Task: estimate the LDA result for perovskite-phase SrTiO₃ with Ba occupying 1 of the Sr sites in 4 formula units ((110) film at -2% biaxial strain, space group Pmm2, pseudocubic axes a ≤ b) (remark: not checked against measurements; functionals disagree on how polar it is; for one orientation of the dopants; omits the quantum motion that keeps real SrTiO3 non-polar; includes local shifts around the defects).
Answer: average Ti polar off-centering along a 0.029 Å, average polar displacement of Ti along b 0.029 Å and average polar displacement of Ti along c 0.000 Å

Task: estimate the HSE06 result for the O_Se + V_Se pair on opposite faces of a free-standing 2H-MoSe₂ monolayer (remark: not checked against measurements).
Answer: binding energy for neutral pair from neutral constituents (positive if bound) 0.25 eV

Task: estimate the r2SCAN+rVV10//rev-vdW-DF2 result for CH₃C(CH₂)CH₃ adsorbed on Si-terminated t-WSi₂(112) (remark: the same calculation in rev-vdW-DF2 missed its lab check).
Answer: energy of adsorption (negative = exothermic) -1.43 eV and formation energy referenced to gas-phase CH₄ and H₂ 2.28 eV

Q: What does rev-vdW-DF2//r2SCAN+rVV10 give for the reaction benzotriazole → C6H4N3* + H* (by C-H scission) on bare Mo(110) (1.12 nm² cell) (remark: r2SCAN+rVV10 missed its lab check on barriers)?
A: The activation barrier from the adsorbed state is 0.72 eV and the TS energy relative to separated reactants is -3.00 eV.

Task: estimate the optB88-vdW//rev-vdW-DF2 result for the splitting of adsorbed O₂ into 2 oxygen adatoms on the (111) surface of rhodium precovered with 1.9 ethylcyclopentadienyl ligands per square nanometer (cell cross-section 1.57 nm^2) (remark: the same calculation in rev-vdW-DF2 missed its lab check on clean surfaces' barriers; the clean surface's value is doubtful; the clean surface's cell may differ in width).
Answer: ETS(covered) − ETS(clean), both relative to the gas phase -0.32 eV

Q: What does scalar-relativistic ωB97M-V give for a free pair of neutral helium and cesium atoms (pair energy minus the sum of the isolated-atom energies, lowest state found) (remark: not checked against measurements)?
A: The interaction energy at a separation of 0.1 Å is 7345.3 eV, the interaction energy at a separation of 0.125 Å is 5093.2 eV, the interaction energy at a separation of 0.15 Å is 3736.3 eV, the interaction energy at a separation of 0.2 Å is 2231.2 eV, the interaction energy at a separation of 0.25 Å is 1428.6 eV and the interaction energy at a separation of 0.3 Å is 955.7 eV.

Task: estimate the r2SCAN+rVV10 result for 2-atom Au cluster on the Cu(100) surface (putative global minimum, unreacted with the surface) (remark: this method missed its lab check).
Answer: binding energy per atom relative to isolated adatoms (positive = bound) 0.07 eV, E_(N−1) + E1 − EN (adsorbed clusters and isolated adatom) 0.14 eV, per-atom energy with the bulk metal as zero -0.03 eV and Eb/n relative to isolated gas-phase atoms (positive = bound) 3.85 eV

Q: What does r²SCAN give for monoclinic (P21/c) Hf0.5Zr0.5O2 with uncompensated vacancies on 1.56% of the O sites (clamped to the polar phase's (111) plane at -2% biaxial strain, in its own lowest orientation, one quasi-random Hf16Zr16O63 cell) (remark: not checked against measurements; the monoclinic phase is strongly distorted)?
A: The pseudocubic lattice parameter, shortest axis is 5.053 Å, the pseudocubic lattice parameter bpc, with apc ≤ bpc ≤ cpc is 5.172 Å and the largest of the three pseudocubic cell lengths is 5.369 Å.

Q: What does rev-vdW-DF2//r2SCAN+rVV10 give for the reaction HfCl4 → HfCl3* + Cl* (dissociative adsorption) on adsorbate-free monoclinic ZrO₂(1̄11) (periodic surface cell, 1.33 nm²) (remark: r2SCAN+rVV10 missed its lab check on barriers; a lower path may exist)?
A: The activation energy from the adsorbed state is 0.77 eV, the transition state energy with respect to the isolated reactants is -2.10 eV and the activation energy of the reverse reaction is 0.46 eV.

Q: What does r2SCAN-D4//ωB97X-D3(BJ) give for the gas-phase dissociative ionization e⁻ + VEtCl3 → VEtCl2⁺ + Cl + 2 e⁻ (remark: not checked against measurements)?
A: The 0 K thermochemical threshold energy is 11.52 eV.

Task: estimate the rev-vdW-DF2//r2SCAN+rVV10 result for the etch step (*Ge)2(*GeH)GeH + H2O(g) → (*Ge)2GeH(OH) + *GeH2 (H2O breaking the Ge-Ge dimer bond) on H-terminated Ge(100)-(2×1) (one H per dimer atom) (supercell cross-section 1.28 nm²) (remark: r2SCAN+rVV10 missed its lab check on barriers).
Answer: activation energy from the adsorbed state 1.14 eV, barrier height relative to the separated reactants 0.98 eV, reverse barrier height 0.88 eV and overall activation energy (maximum energy increase from any state to any subsequent state) 1.14 eV

Task: estimate the ωB97M-V//ωB97X-D3(BJ) result for loss of Br⁻ from gaseous SbOBr₃⁻ to give SbOBr₂ (remark: not checked against measurements).
Answer: fragmentation energy at 0 K 1.99 eV

Task: estimate the transition-state theory on HSE06-D3(BJ)//r2SCAN+rVV10 result for the reaction [C3H7O]* + HfCp(NMe2)3 → NMe2* + [C3H7O]Hf(C5H5)(NMe2)2 (HfCp(NMe2)3 = (cyclopentadienyl)tris(dimethylamido)hafnium) at a full inhibitor layer of isopropanol (bound by iPrOH + OH* → C3H7O* + H2O; 5.0 per nm²) on amorphous HfO2 with 6.7 OH per nm² (1.19 nm² cell, gas at 10 Pa) (remark: not checked against measurements; from a constrained structure, not a true saddle; one patch of a glass that a learned potential made; with estimated vibrations).
Answer: Arrhenius activation energy of the surface reaction starting from the adsorbed state at 250 °C 5.09 eV, log10(k/s⁻¹) from the adsorbed state at 250 °C -40.9 and log10 of the reaction probability per surface collision at 250 °C -53.3

Task: estimate the r2SCAN+rVV10 result for near-interface oxygen vacancy in a-Al₂O₃/a-InGa₃Zn₂O₈ (2.6 Å into the amorphous InGa3Zn2O8 from interface 1, total charge 0, reaction: the O vacancy + H2 → 2 H on its cations) (remark: one path at one site in one model; not checked against measurements).
Answer: ETS − EIS 1.05 eV, reverse reaction barrier 1.15 eV and ΔE_rxn -0.10 eV

Q: What does PBEsol give for wurtzite AlN alloyed with Ca and Zr at 16.7% and 16.7% of the cation sites, respectively ((0001) film, +1% biaxial strain, one Al₃₂Ca₈Zr₈N₄₈ SQS, single-domain) (remark: not checked against measurements)?
A: The piezoelectric coefficient e33 is 2.17 C/m2, the piezoelectric coefficient e31 is -0.67 C/m2, the piezoelectric coefficient e15 is -0.27 C/m2 and the effective thin-film piezoelectric coefficient e31,f is -1.99 C/m2.

Task: estimate the HSE06 result for polar o-phase ZrO₂ with Si replacing 12.5% of the cations plane by plane, in adjacent cation planes normal to its a axis (zero stress, Zr₂₈Si₄O₆₄ supercell, single domain, axis 1 ∥ long axis, axis 3 ∥ P (fluorite reference)) (remark: not checked against measurements).
Answer: piezoelectric coefficient e31 -1.16 C/m2, piezoelectric coefficient e32 -1.40 C/m2, piezoelectric coefficient e15 -0.12 C/m2 and piezoelectric coefficient e24 0.85 C/m2

Task: estimate the ωB97M(2)//PBE0-D3(BJ) result for the gas-phase reaction La(OtBu)3 + NH3 → La(NH2)(OtBu)2 + tBuOH (remark: not checked against measurements).
Answer: reaction enthalpy at 298 K 92.8 kJ mol⁻¹

Task: estimate the r2SCAN + SOC + a Boltzmann size-effect model result for bcc W (grain-boundary-free, perfectly rough surfaces (p = 0), orientationally averaged) (remark: not checked against measurements).
Answer: line resistivity at 295 K (5 nm CD, aspect ratio 1) 25.3 uOhm cm, line resistivity at 295 K (10 nm CD, aspect ratio 1) 15.4 uOhm cm, line resistivity at 295 K (20 nm CD, aspect ratio 1) 10.3 uOhm cm and line resistivity at 295 K (50 nm CD, aspect ratio 1) 7.24 uOhm cm

Q: What does HSE06 on r2SCAN geometries give for a Ga atom (neighbours O at 1.84, 1.85, 1.87 and 1.88 Å; nearest metal Ga at 3.07 Å; 3.31 Å from the defect) at an O vacancy (charge +1; the missing O was bonded to 2 In and 1 Ga; nearest metals In at 1.1 Å, In at 2.4 Å, Ga at 2.9 Å, Ga at 3.3 Å and Zn at 3.7 Å) in non-crystalline InGaZnO₄ formed by cooling at 270 kelvin per picosecond (remark: a learned potential made the glass; the structure isn't a minimum in HSE06; this form is never the stable one in HSE06)?
A: The Ns↑ − Ns↓ in the atom's PAW sphere is 0.002 electrons, the atomic p spin population (PAW sphere) is -0.001 electrons and the local d spin magnetization in the PAW sphere is 0.002 electrons.

Q: What does optB88-vdW//rev-vdW-DF2 give for bond cleavage in Mo(NH)F₃* yielding Mo(NH)F₂* and F* on the Mo/N-terminated (001) facet of β-phase Mo₂N (remark: this method puts whole depositions too far uphill)?
A: The reaction energy at infinite separation of the adsorbed species is 0.47 eV.

Task: estimate the RPBE + transition-state theory with r2SCAN vibrations result for the Os vacancy at the Al-terminated OsAl(111) surface (CsCl structure) (ideal bulk truncation, energetically most favorable termination) (remark: the same calculation in r2SCAN missed its lab check on pure metals' adatoms; may depend on the cell's size; this ideal face wouldn't be stable in equilibrium; uses lower magnetic states in which it wasn't relaxed).
Answer: log10 D of the defect itself, not weighted by its concentration, in cm²/s at 300 °C -20.5

Task: estimate the r²SCAN result for interstitial O in Ru2Al3 in I4/mmm (remark: not checked against measurements).
Answer: E_f − E_f,min for O sites, Ru-rich limit bounded by zero native defect formation energy 0.00 eV, E_f − E_f,min for O sites, Al-rich limit bounded by zero native defect formation energy 1.59 eV and defect formation energy relative to the lowest-energy O site, with chemical potentials halfway between their extremes 0.52 eV

Q: What does r2SCAN (VASP) give for Cd on Al's site at the coherent twin boundary on (111) in Al in Fm-3m (remark: this method missed its lab check; no larger than its uncertainty)?
A: The Δγ per 1% of sites (dilute random solution estimate) is -0.4 mJ/m².

Task: estimate the r2SCAN+rVV10 result for the reaction [C4H9S]* + Ru(dmbd)(CO)3 → [C4H9S]Ru(dmbd)(CO)2* + CO (Ru(dmbd)(CO)3 = tricarbonyl(2,3-dimethylbutadiene)ruthenium) at a full inhibitor layer of butanethiol (bound by BuSH → C4H9S* + ½ H2; 5.6 per nm²), less one molecule per cell, on clean TiN (100) facet (simulation cell cross-section 1.78 nm²) (remark: not checked against measurements; a spectator ligand has slipped on or left its metal; the reference layer relaxed to a lower form).
Answer: energy change of reaction from isolated reactants to adsorbed products 1.97 eV

Q: What does transition-state theory with Eckart tunneling on PBE0-D3(BJ)//ωB97X-D3(BJ) give for TaI₅ + SiH₄ → Ta(SiH₃)I₄ + HI (silylation, gas phase) (remark: not checked against measurements)?
A: The log₁₀[k∞(100 °C)/(cm³ molec⁻¹ s⁻¹)] is -26.7, the log₁₀[k∞(200 °C)/(cm³ molec⁻¹ s⁻¹)] is -23.9, the log₁₀[k∞(300 °C)/(cm³ molec⁻¹ s⁻¹)] is -21.9 and the log₁₀[k∞(400 °C)/(cm³ molec⁻¹ s⁻¹)] is -20.6.

Q: What does PBE0-D3(BJ) give for the gas-phase reaction La(hfac)3 → La(hfac)2 + hfac (hfac: hexafluoroacetylacetonato)?
A: The interatomic distance from lanthanum to the oxygen atom of the leaving ligand in the reactant is 2.407 Å, the total Wiberg-Mayer bond order to the leaving ligand is 0.88, the sum of Bader atomic charges over the leaving ligand in the reactant is -0.79 e and the De to unrelaxed fragments is 573 kJ mol⁻¹.

Q: What does r2SCAN-D4//ωB97X-D3(BJ) give for the gas-phase dissociation MoMeF2 → MoMeF + F (remark: not checked against measurements)?
A: The 0 K bond dissociation energy is 5.45 eV.

Q: What does r2SCAN + Boltzmann transport with a constant mean free path give for YNiAl₄ intermetallic in Cmcm (crystal structure from r2SCAN, cell edges a, c, b in order of increasing length) (remark: not checked against measurements)?
A: The [ρ(B) − ρ(0)]/ρ(0) (orbital, B ⊥ J, mean of three axes, Bλ = 100 T nm) is 2.0 %, the [ρ(B) − ρ(0)]/ρ(0) (orbital, B ⊥ J, mean of three axes, Bλ = 1000 T nm) is 48 %, the longitudinal orbital magnetoresistance Δρ/ρ at Bℓ = 100 T nm, averaged over three axes is 1.2 % and the longitudinal orbital magnetoresistance Δρ/ρ at Bℓ = 1000 T nm, averaged over three axes is 20 %.

Q: What does r²SCAN give for Pb replacing Zr at the I2 fault, (0001) plane, in Zr in P6₃/mmc (remark: this method missed its lab check)?
A: The Δγ per 1% of sites (dilute random solution estimate) is -23.6 mJ/m².

Task: estimate the r²SCAN result for an O atom (bonded to 2 In and 1 Zn; to 3 In and 1 Zn without the defect; 2.18 Å from the defect) at interstitial H (charge +1; as a hydroxyl; nearest metals Zn at 2.5 Å, In at 2.7 Å, In at 2.8 Å, In at 3.2 Å and In at 3.2 Å) in non-crystalline In–Ga–Zn oxide with [In]:[Ga]:[Zn] = 2:1:1 (remark: such values missed their lab check; a learned potential made the glass).
Answer: C_Q(¹⁷O) 2.67 MHz and EFG asymmetry parameter η 0.77

Task: estimate the r2SCAN+rVV10 with HSE06 band edges result for an Y dopant on a Mo site in 2H-MoTe₂ in P6₃/mmc (remark: the carriers may be the host's own; this method missed its lab check on levels).
Answer: zero-phonon energy for electron capture at a centre of charge 0 0.72 eV, relaxation energy for electron capture in charge state 0 0.06 eV and emission FWHM at 300 K for electron capture in charge state 0 0.13 eV

Q: What does PBE0-D3(BJ) on r2SCAN+rVV10 geometries give for one HF molecule in hydrogenated amorphous silicon carbide (SiC:H) with 42% H (modelled as Si40C44H60) (at one cell's bottleneck, centred 1.68 Å from the nearest atom of the undisturbed glass, closest contact H to H 1.30 Å) (remark: not checked against measurements; the glass is a bond-switching model)?
A: The activation energy for permeation, from the gas phase to the top of the easiest path through the glass is 0.31 eV and the activation energy for diffusion, from the most stable site to the top of the easiest path through the glass is 0.69 eV.